Simulation summary

formula	symmetry	case	theory	result
hexagonal Sn3In7	P6_3mc	cadmium-on-indium substitution (6-fold site), site fraction 1/28	PBEsol	a-axis length 10.23 Å; unit cell dimension c 5.875 Å; average distance from the dopant site to its 6 nearest neighbors 2.956 Å; relative change in mean atomic volume -0.448 %
cubic AgS2	Pa-3	neutral silver monovacancy, 24-atom simulation cell, S-rich chemical potentials	PBEsol	energy of formation 0.59 eV
monoclinic PtTe5	P2/m	(100)-oriented surface, 10.2 Å thick	HISS	calculated band-gap energy 0.00 eV
Hf2TiVO8	Pmmm	neutral Ti-on-Hf antisite (site 2 of 2), 36-atom cell	r2SCAN	average outward relaxation of the first-neighbor shell around the defect -0.081 Å; greatest distance moved by any host atom 0.105 Å